| Crystal | System | Functional | Remark | Result |
|---|---|---|---|---|
| hydroxylated α-Al2O3(0001), with 15.3 bridging OH per nm² | C atom (in C4H10AlO4; bonded to 3 H and C; one of 2 alike) of the adsorbed product of the step O-AlMe(OiPr)* + O3 → O-Al(OiPr)(OOOMe)* (earlier: AlMe2(OiPr) monomer binds at O-H and loses Me as CH4), coverage 0.73 per nm² | PBEsol ΔSCF on r2SCAN+rVV10 geometries | not checked against measurements; the product may have lower forms | carbon 1s core-electron binding energy shift (ΔCEBE) relative to C bonded to 3 H and one C in gaseous (CH3)2AlOCH(CH3)2 -1.31 eV |
| uncovered (100) face of copper | C atom (in C6H5CoO; bonded to H, 2 C and Co; one of 5 alike) of the adsorbed product of the step CoCp(CO)2 → Co(C5H5)(CO)* + CO*, coverage 0.99 per nm² | r2SCAN ΔSCF on r2SCAN+rVV10 geometries | not checked against measurements; the product may have lower forms | core-level C 1s binding-energy shift (relative to C bonded to H, 2 C and Co in gaseous CoCp(CO)2, after adding the adsorbate-free surface's work function) -1.67 eV; initial-state part of the C 1s shift (relative to C bonded to H, 2 C and Co in gaseous CoCp(CO)2, after adding the adsorbate-free surface's work function) 0.45 eV; final-state (screening) part of the C 1s shift (relative to C bonded to H, 2 C and Co in gaseous CoCp(CO)2, after adding the adsorbate-free surface's work function) -2.12 eV |
| bare Ir(111) | C atom (bonded to 3 H and C) of intact adsorbed (1,3-cyclohexadiene)(methylcyclopentadienyl)iridium, coverage 0.98 per nm² | PBEsol ΔSCF on r2SCAN+rVV10 geometries | not checked against measurements; partly dissociated, with a bond stretched by over 18% | core-level C 1s binding-energy shift (relative to C bonded to 3 H and C in gaseous Ir(MeCp)(chd), after adding the adsorbate-free surface's work function) -0.76 eV |
| GaAs(100)-(2×2), ending in As dimers with one H each | C atom (in C5H16NSi, which has no bond to the surface; bonded to 3 H and Si; C-Si 1.86 Å) of reacted SiMe3(NMe2) (turned into C5H16NSi (with H from the slab, with no bond to the surface)), coverage 0.78 per nm² | r2SCAN ΔSCF on r2SCAN+rVV10 geometries | not checked against measurements; other products may be lower | shift in carbon 1s binding energy from its value for C bonded to 3 H and one Si in N,N-dimethyltrimethylsilylamine vapour 1.19 eV; initial-state component of the C 1s chemical shift with respect to C with one Si and 3 H neighbours in N,N-dimethyltrimethylsilylamine vapour 2.21 eV; C 1s final-state shift relative to C bonded to 3 H and Si in gas-phase DMATMS -1.02 eV |
| bare bixbyite In2O3(111) | C atom (bonded to 3 H and N; one of 4 alike) of intact adsorbed SiMe2(NMe2)2, coverage 0.56 per nm² | PBEsol ΔSCF on r2SCAN+rVV10 geometries | not checked against measurements | C 1s core-level shift with respect to C bound to 3 H and N in gaseous bis(dimethylamino)dimethylsilane 0.41 eV |
| amorphous SiO$_{2}$ terminated with 2.1 OSiMe3 and 2.1 OH per nm² | C atom (in C5H9N2, which has no bond to the surface; bonded to 3 H and N; C-N 1.45 Å) of reacted 1,3-dimethylimidazol-2-ylidene (turned into C5H9N2 (with H from the slab, with no bond to the surface)), coverage 0.69 per nm² | HSE06 ΔSCF on r2SCAN+rVV10 geometries | not checked against measurements; one small patch, and a learned potential made the glass; the surface is metastable, as it has a lower form; other products may be lower | core-level C 1s binding-energy shift (relative to C bonded to 3 H and N in gaseous IMe) 0.62 eV |
| hydroxyl-covered monoclinic HfO$_{2}$($\bar{1}$11) with OH densities of 2.3 nm⁻² (terminal) and 2.3 nm⁻² (bridging) | C atom (in C2H7N, which has no bond to the surface; bonded to 3 H and N; one of 2 alike) of reacted Zr(NMe2)4 (split into C6H18N3Zr (on Hf and O) and C2H7N (with H from the slab, with no bond to the surface)), coverage 0.76 per nm² | PBEsol ΔSCF on r2SCAN+rVV10 geometries | not checked against measurements; other products may be lower | ΔBE C 1s vs. isolated Zr(NMe2)4 molecule (C bonded to 3 H and N, 8-atom average) -0.17 eV |
| (OH + H)/Ge(100)-(2×1) (one pair per dimer, all OH on one side of the row) | C atom (in C4H12NSi; bonded to 3 H and C; one of 2 alike) of the adsorbed product of the step O-H* + SiH2(NEt2)2 → O-SiH2(NEt2)* + HNEt2, coverage 0.78 per nm² | PBEsol ΔSCF on r2SCAN+rVV10 geometries | not checked against measurements; the product may have lower forms | core-level C 1s binding-energy shift relative to C bonded to 3 H and C in gaseous SiH2(NEt2)2 -0.63 eV |
| diamond(111), with one H on each top C atom | C atom (in C2H5Zn; bonded to 2 H, C and Zn) of the adsorbed product of the step C-H* + ZnEt2 → C-ZnEt* + C2H6, coverage 1.14 per nm² | PBEsol ΔSCF on r2SCAN+rVV10 geometries | not checked against measurements; the product may have lower forms | C 1s CLS relative to C bonded to 2 H, C and Zn in gas-phase DEZ -1.58 eV |
| 0.25 ML O(hcp)/Ru(0001)-(2×2) | C atom (in CH3O; bonded to 3 H and O) of the adsorbed product of the step MeOH → OMe* + H* (MeOH dissociates at a bond to H), coverage 0.99 per nm² | RPBE ΔSCF on r2SCAN+rVV10 geometries | not checked against measurements; the product may have lower forms | core-level C 1s binding-energy shift (relative to C bonded to 3 H and O in gaseous MeOH, after adding the adsorbate-free surface's work function) -1.60 eV |
| hydroxylated (001) surface of anatase TiO$_{2}$ with 4.7 terminal OH groups per nm² | C atom (in C2H5O; bonded to 2 H, O and C) of the adsorbed product of the step OH* + EtOH → OEt* + H2O, coverage 0.78 per nm² | r2SCAN ΔSCF on r2SCAN+rVV10 geometries | not checked against measurements; the real surface's full reconstruction is left out; the product may have lower forms | C 1s binding energy shift relative to the C bonded to 2 H, O and C in ethanol vapor -0.64 eV; initial-state part of the C 1s shift (relative to C bonded to 2 H, O and C in gaseous EtOH) 0.98 eV; final-state (screening) part of the C 1s shift (relative to C bonded to 2 H, O and C in gaseous EtOH) -1.62 eV |
| bare, unpassivated (100) MgO | C atom (bonded to 3 H and C; one of 6 alike) of intact adsorbed W(NtBu)2(NMe2)2, coverage 0.57 per nm² | HSE06 ΔSCF on r2SCAN+rVV10 geometries | not checked against measurements | core-level C 1s binding-energy shift (relative to C bonded to 3 H and C in gaseous W(NtBu)2(NMe2)2) -0.65 eV |
| amorphous Si$_{3}$N$_{4}$ slab terminated by NH$_{2}$ (4.3 nm⁻²) and NH (4.3 nm⁻²) | C atom (bonded to 3 H and N; one of 8 alike) of intact adsorbed Ti(NMe2)4, coverage 0.86 per nm² | HSE06 ΔSCF on r2SCAN+rVV10 geometries | not checked against measurements; one small patch, and a learned potential made the glass; the surface is metastable, as it has a lower form; partly dissociated, with a bond stretched by over 18%; a bond of the surface opens | C 1s core-level shift vs. C bonded to 3 H and N in gas-phase Ti(NMe2)4, averaged over 8 such atoms -0.82 eV |
| uncovered (110) face of tungsten | C atom (in C4H9S; bonded to 2 H and 2 C; one of 2 alike) of reacted BuSH (split into C4H9S (on W) and H (on W)), coverage 0.88 per nm² | r2SCAN ΔSCF on r2SCAN+rVV10 geometries | not checked against measurements; other products may be lower | core-level C 1s binding-energy shift (relative to C bonded to 2 H and 2 C in gaseous BuSH, the higher in binding energy of 2 such, after adding the adsorbate-free surface's work function) -0.95 eV; initial-state part of the C 1s shift (relative to C bonded to 2 H and 2 C in gaseous BuSH, the higher in binding energy of 2 such, after adding the adsorbate-free surface's work function) 1.19 eV; final-state (screening) part of the C 1s shift (relative to C bonded to 2 H and 2 C in gaseous BuSH, the higher in binding energy of 2 such, after adding the adsorbate-free surface's work function) -2.14 eV |
| uncovered (0001) face of cobalt | C atom (bonded to 2 H and 2 C; one of 2 alike) of intact adsorbed (benzene)(1,3-cyclohexadiene)ruthenium, coverage 1.19 per nm² | PBEsol ΔSCF on r2SCAN+rVV10 geometries | not checked against measurements; partly dissociated, with a bond stretched by over 18%; the hole is probably overscreened in this small cell; a charge-transfer final state, so the main line may lie higher | core-level C 1s binding-energy shift (relative to C bonded to 2 H and 2 C in gaseous Ru(C6H6)(chd), after adding the adsorbate-free surface's work function) 0.10 eV |
| 4H-SiC(11$\bar{2}$0) with an overlayer of SiO$_{2}$ | C atom (bonded to 4 Si at 1.85 to 1.94 Å; 3.1 Å from the defect's centre; 3.8 Å into the 4H-SiC from the interface) at a C vacancy (charge +2; 6.9 Å into the 4H-SiC from the interface) in a stack | r2SCAN ΔSCF on HSE06 geometries | atoms' shifts narrowly missed their lab check; one small model of the interface | C 1s CLS vs. the same atom with the defect absent 0.91 eV |
| clean C54-TiSi$_{2}$(001) slab | C atom (bonded to H, O and 2 C; one of 4 alike) of intact adsorbed Ti(OiPr)4, coverage 0.64 per nm² | RPBE ΔSCF on r2SCAN+rVV10 geometries | not checked against measurements; the thin slab distorts; the surface is metastable, as it has a lower form | core-level C 1s binding-energy shift (relative to C bonded to H, O and 2 C in gaseous Ti(OiPr)4, after adding the adsorbate-free surface's work function) -1.61 eV |
| 4H-SiC | substitutional Cl on the C site paired with an O interstitial (Cl$_{\mathrm{C}}$–O$_{\mathrm{i}}$), 4H polytype, charge +3, on the C site with 4 Si at 1.88 to 1.90 Å, atom: C with 1 O at 1.43 Å and 3 Si at 1.81 to 1.88 Å, 1.4 Å from the defect | HSE06 ΔSCF on r2SCAN geometries | such values missed their lab check | C 1s core-level shift relative to the same site in the perfect crystal 2.37 eV; C 1s binding energy minus its site-averaged value in the defect-free lattice 2.34 eV |
| surface-fluorinated bixbyite Y$_{2}$O$_{3}$(111) (3.1 F_br/nm²) | C atom (in C3H9Si; bonded to 3 H and Si; C-Si 1.87 Å; one of 2 alike) of reacted SiMe3Cl (split into C3H9Si (on O) and Cl (on Y)), coverage 0.52 per nm² | PBEsol ΔSCF on r2SCAN+rVV10 geometries | not checked against measurements; other products may be lower | C 1s photoelectron line shift in binding energy, with C coordinated to 3 H and one Si in TMCS vapor set to zero -0.79 eV |
| bare AlN(10-10) | C atom (in C9H17HfN2; bonded to 3 H and N; 2.7 Å above the adsorbate-free surface's top heavy atom; one of 2 alike) of reacted HfCp(NMe2)3 (split into C9H17HfN2 (on Al and N) and C2H6N (on Al)), coverage 0.59 per nm² | r2SCAN ΔSCF on r2SCAN+rVV10 geometries | not checked against measurements; other products may be lower | C 1s core-level shift relative to C bonded to 3 H and one N in gas-phase CpHf(NMe2)3 -0.38 eV; initial-state component of the C 1s chemical shift with respect to C with one N and 3 H neighbours in cyclopentadienyl tris(dimethylamino)hafnium vapour 0.67 eV; final-state term of ΔE$_{B}$(C 1s) relative to C bonded to 3 H and N in gaseous Hf(C5H5)(NMe2)3 -1.05 eV |
| Si$_{0.5}$Ge$_{0.5}$(100)(2×1) surface with one chlorine atom bonded to each end of every dimer | C atom (in C2H5; bonded to 2 H and C, and to Si of the surface) of reacted AlEt3 (split into C4H10AlCl (with Cl from the slab, with no bond to the surface) and C2H5 (on Si)), coverage 0.82 per nm² | r2SCAN ΔSCF on r2SCAN+rVV10 geometries | not checked against measurements; one random arrangement of the alloy; other products may be lower | C 1s core-level shift vs. C bonded to 2 H, C and Al in gas-phase Al(C2H5)3 -0.07 eV; ΔE$_{IS}$(C 1s) relative to C bonded to 2 H, C and Al in gaseous AlEt3 1.83 eV; final-state part of the C 1s CLS vs. C bonded to 2 H, C and Al in gas-phase triethylaluminum -1.90 eV |
| fully oxygen-covered TiN(111), with the O adatoms extending the N sublattice and a third of them carrying H | C atom (in C2H6Al; bonded to 3 H and Al; C-Al 1.99 Å) of the adsorbed product of the step O-H* + AlMe3 → O-AlMe2* + CH4, coverage 1.08 per nm² | r2SCAN ΔSCF on r2SCAN+rVV10 geometries | not checked against measurements; an idealized termination; the product may have lower forms; the hole is probably overscreened in this small cell | C 1s CLS (reference: C bonded to 3 H and Al in TMAl gas, WF of the adsorbate-free surface added) -1.94 eV; final-state (screening) part of the C 1s shift (relative to C bonded to 3 H and Al in gaseous AlMe3, after adding the adsorbate-free surface's work function) -1.46 eV |
| Mo(110) surface with a 1/2 ML (2×1) oxygen overlayer in threefold sites | C atom (in C3H8N; bonded to 2 H, N and C) of reacted Hf(NEtMe)4 (split into C9H24HfN3 (on Mo and O) and C3H8N (on Mo)), coverage 0.55 per nm² | PBEsol ΔSCF on r2SCAN+rVV10 geometries | not checked against measurements; other products may be lower | core-level C 1s binding-energy shift (relative to C bonded to 2 H, N and C in gaseous Hf(NEtMe)4, after adding the adsorbate-free surface's work function) -0.51 eV |
| bare 2×2 adatom–rest-atom reconstructed (111) face of Si | C atom (in C2H4O2; bonded to 3 H and C) of reacted acetic acid (inserted into a surface Si-Si bond), coverage 0.65 per nm² | HSE06 ΔSCF on r2SCAN+rVV10 geometries | not checked against measurements; the real surface's full reconstruction is left out; other products may be lower | C 1s core-level shift with respect to C bound to 3 H and another C in gaseous AcOH -2.67 eV |
| bare zinc-blende ZnS(110) | C atom (bonded to 3 H and Si; one of 3 alike) of intact adsorbed SiMe3(NMe2), coverage 0.82 per nm² | HSE06 ΔSCF on r2SCAN+rVV10 geometries | not checked against measurements | shift in carbon 1s binding energy from its value for C bonded to 3 H and one Si in N,N-dimethyltrimethylsilylamine vapour 0.10 eV |
| uncovered (111) face of platinum | C atom (bonded to H, O and 2 C) of intact adsorbed iPrOH, coverage 0.94 per nm² | PBEsol ΔSCF on r2SCAN+rVV10 geometries | not checked against measurements | core-level C 1s binding-energy shift (relative to C bonded to H, O and 2 C in gaseous iPrOH, after adding the adsorbate-free surface's work function) -0.80 eV |
| amorphous InGaZnO4 with 6.9 OH per nm² | C atom (in C2H5Ga; bonded to 3 H and C) of the adsorbed product of the step O-H* + O-GaEt2* → (O)2GaEt* + C2H6 (earlier: GaEt3 binds at O-H and loses Et as C2H6), coverage 0.86 per nm² | HSE06 ΔSCF on r2SCAN+rVV10 geometries | not checked against measurements; one small patch, and a learned potential made the glass; the surface is metastable, as it has a lower form; the product may have lower forms | C 1s BE shift from TEGa vapor (reference atom: C bonded to 3 H and C) -1.01 eV |
| bare, unpassivated (10$\bar{1}$0) GaN | C atom (in C5H7O2; bonded to 3 H and C; one of 2 alike) of reacted acetylacetone (enol) (split into C5H7O2 (on Ga) and H (on N)), coverage 1.01 per nm² | HSE06 ΔSCF on r2SCAN+rVV10 geometries | not checked against measurements; other products may be lower | ΔBE(C 1s) relative to the C bonded to 3 H and C in gaseous acacH, average of 2 such atoms -1.04 eV |
| bare, unpassivated (110) In$_{0.5}$Ga$_{0.5}$As | C atom (bonded to 3 H and C; one of 2 alike) of intact adsorbed iPrOH, coverage 0.69 per nm² | r2SCAN ΔSCF on r2SCAN+rVV10 geometries | not checked against measurements; the alloy is an ordered stand-in | C 1s chemical shift with respect to C bonded to 3 H and C in isopropyl alcohol vapor, averaged over 2 atoms -0.47 eV; initial-state part of the C 1s shift (relative to C bonded to 3 H and C in gaseous iPrOH, a mean over 2 such atoms) 0.93 eV; final-state (screening) part of the C 1s shift (relative to C bonded to 3 H and C in gaseous iPrOH, a mean over 2 such atoms) -1.40 eV |
| bare Cu2O(111) | C atom (in C2H5; bonded to 2 H and C, and to O of the surface) of reacted AlEt3 (split into C4H10Al (on Cu and O) and C2H5O (with O from the slab, with no bond to the surface)), coverage 0.81 per nm² | HSE06 ΔSCF on r2SCAN+rVV10 geometries | not checked against measurements; another termination may be more stable; the surface is metastable, as it has a lower form; other products may be lower; less sure, as electrons probably drifted into a level that the hole pulls down | C 1s core-level shift vs. C bonded to 2 H, C and Al in gas-phase Al(C2H5)3 2.43 eV |
| hydroxyl-terminated wurtzite ZnO(0001) with bridging OH at a surface density of 5.6 nm⁻² | C atom (bonded to H and 2 C; one of 4 alike) of intact adsorbed HfCp(NMe2)3, coverage 0.92 per nm² | r2SCAN ΔSCF on r2SCAN+rVV10 geometries | not checked against measurements; the slab has an unscreened polarization field; partly dissociated, with a bond stretched by over 18%; a bond of the surface opens | C 1s core-level shift with respect to C bound to H, 2 C and Hf in gas-phase CpHf(NMe2)3 -3.70 eV; initial-state part of the C 1s shift (relative to C bonded to H, 2 C and Hf in gaseous HfCp(NMe2)3) -2.62 eV; ΔE$_{FS}$, final-state contribution to the C 1s BE shift relative to C bonded to H, 2 C and Hf in gaseous CpHf(NMe2)3 -1.08 eV |
| gaseous cyclohexene | C atom (bonded to H and 2 C; one of 2 alike), isolated molecule | all-electron r2SCAN ΔSCF on r2SCAN+rVV10 geometries | - | C 1s XPS peak shift in binding energy, referenced to C with 4 bonded H neighbours in CH$_{4}$ vapour -0.86 eV |